PBEsol gives Al10 Cu2 Ir3 Pt1 (Amm2, orthorhombic) a formation energy per atom of -0.53 eV/atom.

SCAN+rVV10 gives Cr6 Ti7 (R-3m, rhombohedral) (remark: doubtful: it includes the strain energy of another functional's geometry) a formation energy per atom of 0.12 eV/atom.

r²SCAN gives Cu1 Ta1 (P4/mmm, tetragonal) a formation energy per atom of 0.14 eV/atom.

PET-OMAD-S (machine-learned potential) predicts that In1 Nb2 (I4/mmm, tetragonal) has a formation energy per atom of 0.02 eV/atom.

rSCAN predicts that Hg1 Te1 (P42/mnm, tetragonal) (remark: doubtful: it includes the strain energy of another functional's geometry) has a formation energy per atom of -0.19 eV/atom. Measurements on Hg1 Te1 (F-43m) find a formation enthalpy of -0.165 eV/atom (298 K).

PET-OMat-S+D3(BJ) (machine-learned potential) gives ordered InP0.5As0.5 (R-3m, rhombohedral) a formation energy per atom of -0.07 eV/atom.

SCAN+rVV10 predicts that Hg1 I2 Pb2 S2 (C2/m, monoclinic) has a formation energy per atom of -0.63 eV/atom.

PBEsol predicts that Lu1 Na1 Te2 (P3m1, trigonal) (P3m1 order with 25% unlike pairs) has a formation energy per atom of -0.96 eV/atom.

TM predicts that Co2 Nb1 Ru2 W1 (Imm2, orthorhombic) (remark: doubtful: it includes the strain energy of another functional's geometry) has a formation energy per atom of 0.05 eV/atom.

HSE06 gives Sr2SiS4 (P21/m) a formation energy per atom of -1.71 eV/atom.

r2SCAN-L gives H1 I2 Lu1 (P63/mmc, hexagonal) (remark: doubtful: it includes the strain energy of another functional's geometry) a formation energy per atom of -1.33 eV/atom.

HSE06 gives Br12 Na4 Pb3 Sn1 (I4/m, tetragonal) a formation energy per atom of -1.18 eV/atom.

r2SCAN+D3(BJ) gives Mg1 Sb2 Sn2 (R-3m, rhombohedral) (remark: doubtful: it includes the strain energy of another functional's geometry) a formation energy per atom of -0.12 eV/atom.

WC gives Ba2 Ca1 O6 Re1 (I4/m, tetragonal) (remark: doubtful: it includes the strain energy of another functional's geometry) a formation energy per atom of -2.62 eV/atom.

r²SCAN gives Hg1 Se3 Sn3 Te1 (Amm2, orthorhombic) a formation energy per atom of -0.31 eV/atom.

HSE06 gives Ag1 Al5 Ni1 Rh1 (P3m1, trigonal) (remark: doubtful: it includes the strain energy of another functional's geometry) a formation energy per atom of -0.49 eV/atom.

HSE06 gives Ge1 Pt4 Te5 (R-3m, rhombohedral) a formation energy per atom of -0.22 eV/atom.

AM05 predicts that SiPd2 (I4/mmm) (remark: doubtful: it includes the strain energy of another functional's geometry) has a formation energy per atom of -0.61 eV/atom. When SiPd2 (P-62m) is measured, the formation enthalpy is -240.2 kJ/mol, or -0.8297 eV/atom.

SevenNet-l3i5 (machine-learned potential) gives ordered InSb0.5As0.5 (P-6m2, hexagonal) a formation energy per atom of 0.02 eV/atom.

SevenNet-0 (machine-learned potential) predicts that Ba1 Hf2 O6 Sr1 (R3m, rhombohedral) has a formation energy per atom of -3.41 eV/atom.

LDA gives Cs2SrTe2O8 (R-3m) (remark: doubtful: it includes the strain energy of another functional's geometry) a formation energy per atom of -1.69 eV/atom.

rev-vdW-DF2 predicts that TiSeTe (P3m1) has a formation energy per atom of -0.95 eV/atom.

HSE06 gives Si3Se4 (C2/m) (remark: doubtful: it includes the strain energy of another functional's geometry) a formation energy per atom of -0.03 eV/atom.

HSE06 gives Co1 Ga1 Ni1 Pt1 (P4/nmm, tetragonal) (remark: doubtful: it relaxed to a cell whose proportions differ from the given one's by over 8%) a formation energy per atom of -0.46 eV/atom.